Formula & Space group & System & Theory & Remark & Result \\
\hline
platinum zinc nitride Pt$_6$Zn$_2$N & Fm$\bar{3}$m & - & PET-OMat-S (machine-learned potential) & - & longitudinal sound velocity v$_l$ (polycrystalline) 3.906 km s⁻¹; speed of sound (shear waves, polycrystal) 1.503 km s⁻¹; Debye temperature from elastic constants 207.2 K \\
BaIn$_2$Ga$_2$ intermetallic & I4/mmm & +3.6% biaxial strain in the (110) plane, other dimensions held & DFT-PBEsol & - & density of states within about 0.2 eV of the Fermi energy 0.306 states/eV per atom; strain energy 20.77 meV atom⁻¹; ⟨σ$_∥$⟩ (tension positive) 3.305 GPa \\
Ni$_2$AuCu intermetallic & C2/m & - & DFT-PBEsol & - & spin polarisation in the vicinity of the Fermi level -38.22 %; highest zone-center phonon frequency of the computed cell 254.8 cm^-1; largest local spin magnetic moment μ$_{spin}$ 0.390 μ_B \\
platinum tin antimonide PtSnSb & Pmn2$_1$ & - & r2SCAN+rVV10 & - & density of states within about 0.2 eV of the Fermi energy 0.297 states/eV per atom \\
InGa2AlP4 & I-4 & - & DFT-r2SCAN & - & computed E$_{gap}$ 2.0 eV \\
ruthenium zinc nickel phosphide Ru$_4$Zn$_3$NiP$_4$ & P$\bar{4}$3m & - & DFT-r2SCAN & doubtful & density of states within about 0.4 eV of the Fermi energy 0.518 states/eV per atom \\
Hg$_6$MgS$_2$Se$_5$ & R3m & - & DFT-PBEsol & - & Voigt–Reuss–Hill shear modulus 14.46 GPa; Young's modulus (Voigt–Reuss–Hill average) 39.75 GPa; C$_{11}$ 78.09 GPa; C$_{12}$ 43.20 GPa; C$_{13}$ 37.53 GPa; C$_{33}$ 81.50 GPa \\
nickel copper sulfide NiCuS$_2$ & P$\bar{4}$m2 & - & r2SCAN+rVV10 & - & density of states within about 0.4 eV of the Fermi energy 0.927 states/eV per atom; Voigt–Reuss–Hill shear modulus 15.70 GPa; Young's modulus (Voigt–Reuss–Hill average) 41.33 GPa; C$_{11}$ 79.93 GPa; C$_{12}$ 36.99 GPa; C$_{13}$ 22.00 GPa \\
strontium copper magnesium phosphide Sr$_3$Cu$_2$Mg$_2$P$_4$ & P$\bar{3}$m1 & - & DFT-r2SCAN & - & hole eff. mass (directional harmonic avg.) 0.225 mₑ \\
indium bismuth oxide InBiO$_4$ & Cmmm & -0.75% biaxial strain in the (001) plane & DFT-HSE06 & - & computed E$_{gap}$ 1.0 eV \\
beryllium zinc selenide BeZn$_3$Se$_4$ & Pm & +1.6% biaxial strain in the (010) plane & DFT-r2SCAN & - & computed E$_{gap}$ 2.2 eV \\
Cu$_2$Ga$_2$STe$_3$ & C2 & +2% biaxial strain in the (001) plane & PET-MAD-S 1.6 (machine-learned potential) & without LO-TO splitting & highest optical phonon frequency at Γ 279 cm^-1 \\
strontium tantalum niobium oxide Sr$_2$TaNbO$_7$ & Cm & -4.5% biaxial strain in the (001) plane & DFT-r2SCAN & - & strain energy 21.87 meV atom⁻¹; ⟨σ$_∥$⟩ (tension positive) -4.545 GPa \\
In$_4$GaAs$_2$P$_3$ & R3m & - & TPSS & doubtful: it includes the strain energy of another functional's geometry & ΔH$_f$ -0.2 eV/atom \\
CuAgHgGeSe$_3$Te & P1 & - & optB88-vdW & doubtful: it includes the strain energy of another functional's geometry & ΔH$_f$ -0.1 eV/atom \\
mercury zinc selenide HgZn$_2$Se$_3$ & Cc & - & DFT-PBEsol & - & Debye temperature from elastic constants 217.4 K \\
AgHTe & P2$_1$/m & - & vdW-DF3-opt2 & without LO-TO splitting & highest optical phonon frequency at Γ 1572 cm^-1 \\
thallium gold iodide TlAuI$_2$ & C2/m & - & DFT-HSE06 & - & computed E$_{gap}$ 2.4 eV \\
NiPtAl$_2$ intermetallic & Fm$\bar{3}$m & on the lattice of NiCuAl2 & DFT-PBEsol & - & density of states within about 0.2 eV of the Fermi energy 0.365 states/eV per atom; average Fermi velocity 8.211 10⁵ m/s; largest local spin magnetic moment μ$_{spin}$ 0.000 μ_B; intraband plasma frequency ω$_p$ (isotropic average) 7.580 eV; orientation-averaged ρλ product 7.532 10⁻¹⁶ Ω m² \\
LiIBr2 & #194 & - & MACE-MPA-0 (machine-learned potential) & - & frequency of the lowest Γ-point optical mode (negative values denote imaginary frequencies) 16.21 cm^-1 \\
Al$_6$N$_5$P & P31m & +2.4% biaxial strain in the (0001) plane, other dimensions held & PET-OMAD-S (machine-learned potential) & - & strain energy 16.97 meV atom⁻¹; ⟨σ$_∥$⟩ (tension positive) 9.248 GPa \\
ScPt2Ga & I4/mmm & - & DFT-r2SCAN & - & intrinsic resistivity at 300 K 39 uOhm cm \\
Mo$_3$Rh intermetallic & Pm$\bar{3}$n & - & DFT-PBEsol & - & Poisson's ratio ν$_H$ in the Hill approximation 0.336; longitudinal sound velocity v$_l$ (polycrystalline) 6.278 km s⁻¹; speed of sound (shear waves, polycrystal) 3.124 km s⁻¹; Debye temperature from elastic constants 423.4 K \\
lanthanum scandium indium nitride LaScIn$_2$N$_4$ & C2/m & - & DFT-PBEsol & - & volume per atom 14 Å^3/atom \\
RhAg intermetallic & Pm$\bar{3}$m & - & RPA@PBEsol & doubtful: it includes the strain energy of another functional's geometry & ΔH$_f$ 0.4 eV/atom \\
TiAuCuZn & F-43m & - & DFT-r2SCAN & - & density of states within about 0.2 eV of the Fermi energy 0.439 states/eV per atom; average Fermi velocity 4.155 10⁵ m/s; intraband plasma frequency ω$_p$ (isotropic average) 3.724 eV; orientation-averaged ρλ product 15.93 10⁻¹⁶ Ω m² \\
In$_4$Ga$_2$As$_3$Sb$_3$ & P3m1 & +0.5% uniaxial strain along [1-100] & LAK & - & computed E$_{gap}$ 0.0 eV \\
Al6PAs5 & P-4m2 & at 4 GPa & r2SCAN+rVV10 & - & computed E$_{gap}$ 1.6 eV \\
VReS3Te & #156 & - & r2SCAN+D3(BJ) & - & ΔH$_f$ -0.6 eV/atom \\
CuTl$_3$P$_2$Te$_2$ & P$\bar{4}$m2 & - & PET-MAD-S 1.6 (machine-learned potential) & without LO-TO splitting & highest optical phonon frequency at Γ 270 cm^-1 \\
Y$_2$SiSe & R$\bar{3}$m & - & PET-OMAD-S (machine-learned potential) & - & ΔH$_f$ -1.4 eV/atom \\
Co3PtN & Pm-3m & +2% biaxial strain in the (001) plane & DFT-HSE06 & - & volume per atom 11 Å^3/atom \\